crystal; space group; functional; energy of formation [eV per atom]
monoclinic intermetallic Y2Pd2Cu; C2/m; r²SCAN; -0.71
monoclinic CoPdSe4 (cobalt palladium selenide); P2/m; r2SCAN+rVV10; -0.33